Simulation summary

Bi₂CsTl₅ in Immm | r2SCAN+rVV10 | ρ × λ (worst axis) 34.2 ×10⁻¹⁶ Ω m²
AgSe₃Te in C2/m | r2SCAN+rVV10 | ρ × λ (worst axis) 648 ×10⁻¹⁶ Ω m²
AgLa₅Sn₃ in P6₃/mcm | r2SCAN | ρ × λ (worst axis) 98.3 ×10⁻¹⁶ Ω m² | spin polarization P of the electric current 80 %
Sc4PtZn3 in P4/mmm | r2SCAN | ρ × λ (worst axis) 15.1 ×10⁻¹⁶ Ω m²